DFT results

[transition-state theory on r²SCAN+rVV10 (no better than guessing on published processes)] W native oxide (a-WO3 model, OH coverage 4.1 nm⁻²) versus a-SiO2 (OH coverage 4.1 nm⁻²), initial uptake of (benzene)(1,3-cyclohexadiene)ruthenium with no inhibitor, precursor pressure at the surface 10 Pa (remark: this method missed its lab check on sticking probabilities; first steps on ideal surfaces, not a film's selectivity; one patch of a glass that a learned potential made; the limits are for a further step that takes 1 s or no time; the slab has a lower form; this approach missed its lab check on selectivity; uptake on SiO2 may be too low; uptake on oxidised W may be too low): lower limit of log10 of the uptake rate on oxidized W over that on SiO2 at 150 °C = -4.8, lower limit of log10 of the uptake rate on oxidized W over that on SiO2 at 250 °C = -6.6, lower limit of log10 of the uptake rate on oxidized W over that on SiO2 at 350 °C = -7.8, upper limit of log10 of the uptake rate on oxidised W over that on SiO2 at 150 °C = 4.2, upper limit of log10 of the uptake rate on oxidised W over that on SiO2 at 250 °C = 7.1, upper limit of log10 of the uptake rate on oxidised W over that on SiO2 at 350 °C = 8.7